Simulation summary

Crystal	System	Method	Remark	Result
the aqueous cleavage of the Zn-O bond of Zn(OH)(H2O)2-OZn(OH)(H2O)2 (a cluster model of an oxide of In, Ga, Zn or Sn, such as IGZO or ITO) by water (helped by NH3)	3 further explicit waters, etchant at 1 mol/L, hydrolysis	LC-ωPBE-D3(BJ)/SMD//B3LYP-D4	this method missed its lab check; includes the metal's uptake of water; the metal may hold too few waters; forms with a further bridge, which can be much lower, were left out	Gibbs energy of activation Δ‡G from separated reactants (zinc–oxygen bond cleavage, T = 25 °C) 23.3 kJ/mol
neutral Zn–Te bond hydrolysis in Zn(OH)(H2O)2–TeH (ZnTe cluster model) in water	microsolvated by 3 additional waters, hydrolysis in pure water	LC-ωPBE-D3(BJ)/SMD//B3LYP-D4	this method missed its lab check; the vibrations don't confirm a saddle; includes the metal's uptake of water; the metal may hold too few waters	Gibbs energy of activation Δ‡G from separated reactants (zinc–tellurium bond cleavage, T = 25 °C) 43.9 kJ/mol
the aqueous oxidation of the Si-Si bond of Si(SiH3)F2-SiH3 (a cluster model of silicon) by H2O2	no further explicit waters, etchant at 1 mol/L, one-step oxidation	LC-ωPBE-D3(BJ)/SMD//B3LYP-D4	this method missed its lab check; a closed shell was kept, though an open one is lower	TS free energy vs. isolated reactants (2 new Si-O bonds, Si-Si and O-O cleaved, H transfer) at 25 °C 165.8 kJ/mol
acidic W–O hydrolysis (cluster: WO2(OH)-OWO2OH, model for: WO3, etchant: aq. H3O⁺)	1 extra explicit H2O, 1 M etchant, hydrolysis	LC-ωPBE-D3(BJ)/SMD//B3LYP-D4	this method missed its lab check; in ωB97M-V/SMD it lies below a neighboring minimum, so is no barrier from that side; includes the metal's uptake of water; the metal may hold too few waters; with so few waters the separated reactants lie too high, so the etchant seems too reactive; forms with a further bridge, which can be much lower, were left out	Gibbs energy of activation Δ‡G from separated reactants (tungsten–oxygen bond cleavage, T = 25 °C) 46.5 kJ/mol
OH⁻ attack on a WO2(OH)-OWO2OH cluster representing WO3 with W–O bond rupture in aqueous medium	3 extra explicit H2O, [etchant] = 1 M, hydrolysis pathway	LC-ωPBE-D3(BJ)/SMD//B3LYP-D4	this method missed its lab check; the vibrations don't confirm a saddle; includes the metal's uptake of water; the metal may hold too few waters; forms with a further bridge, which can be much lower, were left out	Gibbs energy of activation Δ‡G from separated reactants (tungsten–oxygen bond cleavage, T = 25 °C) -78.0 kJ/mol
the aqueous oxidation of the Ge-H bond of Ge(GeH3)3-H (a cluster model of germanium) by H2SO5	3 further explicit waters, etchant at 1 mol/L, its parts already together, one-step oxidation	ωB97M-V/SMD//B3LYP-D4	this method missed its lab check; probably too high, as this functional overestimates saddles with a long O-O bond	Gibbs free energy of the transition state (Ge–O and H–O formation, Ge–H and O–O cleavage) relative to the separated reactants at 25 °C 114.9 kJ/mol
Ge-H bond oxidation by H2O2 with F⁻ ions in aqueous solution, Ge(SiH3)3-H cluster model of SiGe	extra explicit H2O: 3, etchant: 1 M and preassociated, oxidation: single-step	ωB97M-V/SMD//B3LYP-D4	this method missed its lab check; probably too high, as this functional overestimates saddles with a long O-O bond	GTS − G_reactants (separated reactants) for forming Ge-O and H-O, breaking Ge-H and O-O and transferring H, at 25 °C 156.6 kJ/mol
the aqueous cleavage of the Zr-N bond of Zr(OH)3-NH2 (a cluster model of the oxidised surface of a nitride of Zr) by acid hydrolysis with H3O⁺	3 further explicit waters, etchant at 1 mol/L, hydrolysis	ωB97M-V/C-PCM//B3LYP-D4	this method missed its lab check; includes the metal's uptake of water; the metal may hold too few waters	transition-state Gibbs energy measured from the separated reactants, for breaking of the Zr-N bond and transfer of H, 25 °C -110.3 kJ/mol; ΔG of the product complex vs. separated reactants (25 °C) -175.4 kJ/mol
the aqueous cleavage of the Sn-O bond of Sn(OH)-OSnOH (a cluster model of SnO) by acid hydrolysis with H3O⁺	3 further explicit waters, etchant at 1 mol/L, hydrolysis	ωB97M-V/C-PCM//B3LYP-D4	this method missed its lab check; no saddle was found, so a constrained structure stands in for it; includes the metal's uptake of water; the metal may hold too few waters; forms with a further bridge, which can be much lower, were left out	Gibbs energy of the transition state relative to the separated reactants (Sn-O forms and Sn-O breaks, 25 °C) -85.2 kJ/mol
OH⁻ attack on a Sn(OH)-OSnOH cluster representing SnO with Sn–O bond rupture in aqueous medium	3 extra explicit H2O, [etchant] = 1 M, hydrolysis pathway	ωB97M-V/C-PCM//B3LYP-D4	this method missed its lab check; no saddle was found, so a constrained structure stands in for it; includes the metal's uptake of water; the metal may hold too few waters; forms with a further bridge, which can be much lower, were left out	Gibbs energy of activation Δ‡G from separated reactants (tin–oxygen bond cleavage, T = 25 °C) -89.5 kJ/mol